Simulation summary

formula & case & functional & remark & result \\
\hline
slab model of the orthorhombic Pbcn Hf₀.₅Zr₀.₅O₂ (100) surface (free-standing, 6 cation layers) & indexing basis (a, b, c) = (4.9, 5.7, 5.2) Å, interleaved Hf and Zr planes, ε∥ = -3% (biaxial), both faces bare & HSE06 on r2SCAN+rVV10 geometries & not checked against measurements; it may have no barrier to the lower form; only metastable; the k-mesh can miss a band edge & depth of the valence band maximum below the higher of the two surface vacuum levels 7.88 eV; ionization energy of the surface with the lower vacuum level 7.62 eV; electron affinity (E_vac − EC), higher-E_vac face 3.17 eV; EEA on the low-vacuum-level side of the slab 2.91 eV \\
a free-standing (101) film of 8 cation layers cut from polar orthorhombic (Pca21) ZrO2 & polar axis c, with 3 NH3 taken up on each face per 37 Å² cell & one-shot HSE06 on r2SCAN+rVV10 orbitals and geometries & this method missed its lab check; it may have no barrier to the lower form; sensitive to the arrangement of H; only metastable; the k-mesh can miss a band edge & bulk-based ionization potential (IP) of the negative polar face 6.13 eV \\